Calculated properties

Formula  Symmetry  System  Theory  Remark  Result
ScAgSe2  P-3m1  +1.5% biaxial strain in the (10-10) plane  mBEEF  doubtful  me* 0.52 m_e
Ba4GeTeIBr  Imma  Imma order with 100% unlike pairs  HSE  -  heat of formation -1.6 eV per atom
V2C  P-3m1  -  GGA-PBEsol  without LO-TO splitting  top zone-centre optical mode 699 cm⁻¹
monoclinic HgN3  P2_1/c, No. 14  at 0.5 GPa  HSE06+D3  -  average volume per atom 17 Å^3/atom
monoclinic AlSCl  P2_1/m, No. 11  -  r2SCAN+D3(BJ)  -  compression modulus 16 GPa
trigonal Al2In4SbAs5  P3m1, No. 156  -  GGA-PBEsol  -  elastic stiffness constant C44 22.27 GPa; VRH Poisson's ratio 0.300; empirically estimated Vickers hardness 3.950 GPa; vL (polycrystal) 4.235 km/s; aggregate shear-wave velocity VS 2.265 km/s; Debye temperature ΘD from the average sound velocity 249.8 K
trigonal Ag2YbLiSb2  P-3m1, No. 164  +3% biaxial strain in the (0001) plane  GGA-PBEsol  -  strain-induced change in total energy 13.46 meV per atom; mean in-plane stress (negative in compression) 3.207 GPa
trigonal Cd4Pb4S7Se  P3m1, No. 156  -  GGA-PBEsol  -  theoretical band-gap energy 0.9 eV